{"compound": "Hf6CuTe2", "system": "(10-10) film, about 13 Å thick (on the ordered crystal's own axes), with Ti for the outermost Hf", "method": "PBEsol", "remark": "doubtful: the cells may be in different spin or electronic states, so their differences needn't come from the stated change", "work function [eV]": 3.59}